First-principles data

Task: estimate the r²SCAN+rVV10 result for the reaction SiH2(NEt2)2 → C8H21N2Si* + H* (by C-H scission; SiH2(NEt2)2 = bis(diethylamino)silane) on pristine Cu(111) (1.48 nm² cell).
Answer: Bader charge of the reacting Cu atom at the transition state 0.08 e, Bader charge of the reacting C atom at the transition state 0.55 e and Bader charge of the reacting H atom at the transition state -0.24 e

Q: What does ωB97M-V/C-PCM//B3LYP-D4 give for the reaction of the Cl⁻ anion with In(OH)2(H2O)–OIn(OH)2(H2O) (model compound for In2O3) that cleaves the In–O linkage in water (3 further explicit waters, etchant at 1 mol/L, a path on which the metal first binds the new group) (remark: this method missed its lab check; includes the metal's uptake of water; the metal may hold too few waters; forms with a further bridge, which can be much lower, were left out)?
A: The Gibbs energy of the reactant complex relative to the separated reactants (25 °C) is -41.5 kJ/mol, the Gibbs energy of the first transition state relative to the separated reactants (In-Cl forms, 25 °C) is -39.1 kJ/mol, the Gibbs energy of the intermediate relative to the separated reactants (with the bond whole and a new group other than water on the metal, 25 °C) is -77.1 kJ/mol, the Gibbs energy of the second transition state relative to the separated reactants (In-O breaks, 25 °C) is -21.5 kJ/mol and the Gibbs energy of the product complex relative to the separated reactants (25 °C) is -23.9 kJ/mol.

Q: What does rev-vdW-DF2 give for the Mo(CH3C(O)CC(CH3)O) fragment adsorbed on the (110) surface of molybdenum (remark: this method missed its lab check)?
A: The formation energy (against Mo(s), CH4(g), H2O(g) and H2(g)) is 3.83 eV.

Task: estimate the HSE06 ΔSCF on r²SCAN geometries result for the F-As pair (F_O–As_Si) in α-quartz silica (P3221) (charge 0, atom: F with 1 Si at 1.58 Å, part of the defect) (remark: such values missed their lab check, which had only other elements).
Answer: core-level F 1s binding-energy shift (relative to F on O's site at charge +1) -4.24 eV

Q: What does transition-state theory on optB88-vdW//r²SCAN+rVV10 give for the reaction MoF6 → MoF5* + F* (with one of the surface's OH pulled off it and onto the Mo, so that the unit has no bond to the surface) on amorphous MoO3 slab with a surface OH density of 4.1 per nm², modeling the native oxide on molybdenum (1.46 nm² cell, gas at 10 Pa) (remark: r2SCAN+rVV10 missed its lab check on sticking probabilities; a product has no bond to the surface, and might desorb; from a constrained structure, not a true saddle; one patch of a glass that a learned potential made; the product can fall back, so it assumes a further step that takes 1 s; with estimated vibrations)?
A: The log10 of the net rate per site in s⁻¹, ignoring competing reactions (150 °C) is -5.0, the log10 of the net rate per site in s⁻¹, ignoring competing reactions (250 °C) is -6.4, the log10 of the net rate per site in s⁻¹, ignoring competing reactions (350 °C) is -7.4 and the log10 of the net rate per site in s⁻¹, ignoring competing reactions (450 °C) is -8.1.

Task: estimate the transition-state theory with Eckart tunneling on PW6B95-D3(BJ)//ωB97X-D3(BJ) result for the bimolecular gas-phase exchange SiCl4 + Al(CH3)3 → SiCl3CH3 + Al(CH3)2Cl (remark: not checked against measurements).
Answer: log10 of the rate constant in cm³ molecule⁻¹ s⁻¹ (100 °C, high-pressure limit) -24.7, log10 of the rate constant in cm³ molecule⁻¹ s⁻¹ (200 °C, high-pressure limit) -22.7, log10 of the rate constant in cm³ molecule⁻¹ s⁻¹ (300 °C, high-pressure limit) -21.3 and log10 of the rate constant in cm³ molecule⁻¹ s⁻¹ (400 °C, high-pressure limit) -20.3

Task: estimate the ωB97M-V//ωB97X-D3(BJ) result for the gas-phase dissociation Ir(acac)(C4H6)⁻ → Ir(C4H6)⁻ + acac (acac: acetylacetonato, ligand: butadiene) (remark: not checked against measurements).
Answer: dissociation energy at 0 K 4.25 eV

Q: What does RPBE//rev-vdW-DF2 give for the reaction C2H2* → 2 CH* on Ir(111) precovered with 7.8 CH per nm² (1.03 nm² cell) (remark: the barrier may be too high, as the path starts above the reactants' lowest state; any barrier to entering the layer is left out)?
A: The energy of the transition state relative to the gas-phase reactant is -0.16 eV.

Q: What does RPBE//rev-vdW-DF2 give for the surface reaction CH2C(CH2)CH2O(ads) → tmm(ads) + O(ads) on Ru(10-11) (tmm: trimethylenemethane) (remark: not checked against measurements)?
A: The reaction energy (each species adsorbed separately) is -1.11 eV.

Q: What does LDA on r²SCAN+rVV10 geometries give for a short-circuited Mo(110)/wurtzite Al0.75Sc0.25N(0001)/Mo(110) capacitor (8 cation planes thick, ordered alloy with zigzag chains of the rarer cation, bcc Mo strained to fit the film, abrupt single-domain model) (remark: the same calculation in HSE06 missed its lab check; the electrode is strained by up to 6.3%)?
A: The electron barrier (interface that the polarization points away from) is 1.13 eV, the electron barrier (interface that the polarization points toward) is 1.85 eV, the hole barrier (interface that the polarization points away from) is 2.48 eV and the hole barrier (interface that the polarization points toward) is 1.76 eV.

Q: What does scalar-relativistic r²SCAN give for a pair of neutral Mo and I atoms in vacuum (lowest electronic state found, spin-unrestricted)?
A: The net number of unpaired spins (1.4 Å apart) is 1, the net number of unpaired spins (1.5 Å apart) is 1, the net number of unpaired spins (1.6 Å apart) is 5, the net number of unpaired spins (1.8 Å apart) is 5, the net number of unpaired spins (2 Å apart) is 5 and the net number of unpaired spins (2.2 Å apart) is 5.

Task: estimate the transition-state theory on r²SCAN+rVV10 result for the reaction O-H* + MoCl5 → O-MoCl4* + HCl at a full inhibitor layer of pyrrole (bound by pyrrole + OH* → C4H4N* + H2O; 2.7 per nm²) on a-Al2O3 (7.2 OH/nm²) (1.11 nm² cell, gas at 10 Pa) (remark: not checked against measurements; from a constrained structure, not a true saddle; one patch of a glass that a learned potential made; the slab has a lower form; the true top may be higher; with estimated vibrations).
Answer: Arrhenius activation energy of the reaction from the adsorbed state (400 °C) 0.53 eV, log10 of the prefactor of the reaction from the adsorbed state in s⁻¹ (400 °C) 13.2, log10 of the rate constant of the reaction from the adsorbed state in s⁻¹ (400 °C) 9.2 and log10 of the reaction probability per collision (400 °C) -0.2

Q: What does ωB97M-V/C-PCM//B3LYP-D4 give for Si–Si bond scission in Si(OH)3-SiH3 (Si cluster model) by aqueous HF in the presence of HCl (3 further explicit waters, etchant at 1 mol/L, its parts already together, associative path) (remark: this method missed its lab check)?
A: The Gibbs energy of the reactant complex relative to the separated reactants (25 °C) is 15.2 kJ/mol, the Gibbs energy of the first transition state relative to the separated reactants (Si-F forms and H transfer, 25 °C) is 64.7 kJ/mol, the Gibbs energy of the intermediate relative to the separated reactants (adduct, 25 °C) is 48.3 kJ/mol, the Gibbs energy of the second transition state relative to the separated reactants (Si-Si breaks and 2 H transfers, 25 °C) is 107.0 kJ/mol and the Gibbs energy of the product complex relative to the separated reactants (25 °C) is -123.5 kJ/mol.

Q: What does r2SCAN give for W substituting for Os at the I2 intrinsic stacking fault on (0001) in osmium (P63/mmc) (remark: this method missed its lab check; the reference site may not be converged)?
A: The change in the fault energy per 1% of sites (estimated for a dilute random solution) is -1.7 mJ/m².

Task: estimate the a collision-limit estimate on PBE0-D3(BJ) result for the gas-phase reaction SeCl(SH) → SeCl + SH (remark: not checked against measurements).
Answer: log10 of an upper bound on the high-pressure rate constant in s⁻¹ (200 °C) -10.1, log10 of an upper bound on the high-pressure rate constant in s⁻¹ (300 °C) -5.4 and log10 of an upper bound on the high-pressure rate constant in s⁻¹ (400 °C) -2.2

Q: What does PBEsol + non-self-consistent spin-orbit coupling on rescaled r²SCAN geometries give for a free-standing [2-1-10] nanowire (d = 0.58 nm) of palladium silicide (P-62m) (12 atoms per repeat, as Pd8Si4, 300 K, current along the wire) (remark: not checked against measurements; partly reconstructed from the ideal cut)?
A: The ballistic conductance is 1.17 G₀, the ballistic conductance per cross-sectional area is 0.349 ×10¹⁵ S/m², the ratio to the bulk's ballistic conductance per area is 0.999 and the ratio to the bulk's conductivity (at the same constant relaxation time) is 0.431.